MVS predicts that AlCo3 [Fm-3m, #225] has a net magnetic moment of 1.19 μB per atom.
r²SCAN predicts that ordered Ba0.5Sr0.5O [Pmma, #51] (1/1 superlattice) has a density of 5.652 g/cm³, a mean distance to the nearest neighbour of 2.664 Å, a lattice constant a of 6.435 Å, a lattice constant b of 3.682 Å, a lattice constant c of 6.373 Å and a mean distance from Ba to its 6 nearest neighbours of 2.665 Å.
GGA-PBEsol gives AlNbTi [Imm2, #44] (remark: without LO-TO splitting) a highest zone-center phonon frequency of 327 cm⁻¹.
r²SCAN predicts that Sc2H2O2SeS [Pm, #6] has a density of 3.180 g/cm³, a mean distance to the nearest neighbour of 1.598 Å, a lattice constant a of 6.020 Å, a lattice constant b of 3.570 Å, a lattice constant c of 6.041 Å and a β of the conventional cell of 109.1 °.
EAM (force field) predicts that Pt8Ta [I4/mmm, #139] (uniaxially strained by -0.8% along [100]) has a volume of 15.3 Å³ per atom.
WC predicts that CoLa [R-3m, #166] has a density of states within about 0.2 eV of the Fermi level of 1.605 states/eV per atom and a mean Fermi velocity of 1.618 10⁵ m/s.
AM05 gives B20 NiSi [P213] (-3% biaxial strain in the (001) plane) a density of states within about 0.2 eV of the Fermi level of 0.271 states/eV per atom, an energy relative to the unstrained cell of 9.930 meV/atom and a mean in-plane stress, positive in tension of -4.406 GPa.
MS-B86bl predicts that Ti2Ru3Al [P4/mmm] has a volume of 14.1 Å³ per atom.
SCAN+rVV10 predicts that Al3MnTiHf2 [P6mm, #183] (uniaxially strained by +2% along [11-20]) (remark: doubtful) has a calculated band gap of 0.00 eV.
PET-OMat-S (machine-learned potential) gives K2CaTiS4 [P2/m] a formation energy of -1.47 eV per atom.
HSE predicts that MgO (magnesia) [R3m, #160] has a calculated band gap of 5.24 eV. In the lab, MgO (Fm-3m) shows a band gap of 7.8 eV (direct).
HSE predicts that Ga4PAs2Bi [Amm2] (remark: doubtful: it includes the strain energy of another functional's geometry) has a formation energy of -0.29 eV per atom.
r²SCAN predicts that CsAgLi2Sn2S4 [Cm] (on the lattice of CsKLi2Sn2S4) (remark: without LO-TO splitting) has a highest zone-center phonon frequency of 478 cm⁻¹.
GW (G₀W₀@r2SCAN) predicts that ordered Mg0.5Hg0.5S [R-3m, #166] has a calculated smallest direct gap of 3.675 eV.
WC gives Ga3Cu2Sr [P6/mmm, #191] (at the lattice parameters of SrPd2Ga3) a density of states within about 0.2 eV of the Fermi level of 0.312 states/eV per atom.
r²SCAN predicts that Ag2SnGeBr6 [R3] (-4.5% uniaxial strain along [0001], other dimensions held) has an energy relative to the unstrained cell of 2.976 meV/atom and a uniaxial stress, positive in tension of -0.683 GPa.
PET-MAD-S 1.6 (machine-learned potential) predicts that Zn2PdTa3 [P4/mmm, #123] has a volume of 16.0 Å³ per atom.
GGA-PBEsol gives ordered In0.375Ga0.625As [R3m, #160] a volume of 24.7 Å³ per atom.
GGA-PBEsol gives MoHfGe [Pnma, #62] ((010) in-plane biaxial strain of -1%) a density of states within about 0.4 eV of the Fermi level of 0.452 states/eV per atom, an energy relative to the unstrained cell of 2.672 meV/atom and a mean in-plane stress, positive in tension of -2.595 GPa.
HSE06+D3 predicts that ZrHf2SSe5 [Cm, #8] ((001) in-plane biaxial strain of +1%) has a lowest optical phonon at the zone centre (negative if imaginary) of 56.29 cm⁻¹.
r²SCAN predicts that KCaClBr2 [Cmcm] has a static dielectric constant of 6.1.
PET-OMAD-S+D3(BJ) (machine-learned potential) gives Ba2HfSe4 [I4/mmm] (+0.5% biaxial strain in the (001) plane) (remark: without LO-TO splitting) a highest zone-center phonon frequency of 252 cm⁻¹.
HSE predicts that HgLiKS2 [I-4m2, #119] has a density of 4.370 g/cm³, a mean distance to the nearest neighbour of 2.752 Å, a lattice constant a of 4.161 Å, a lattice constant c of 13.64 Å and a mean distance from the Hg site to its 4 nearest neighbours of 2.562 Å.
evGW0@r2SCAN gives CaSr3S4 [P4/mmm] a calculated smallest direct gap of 4.363 eV.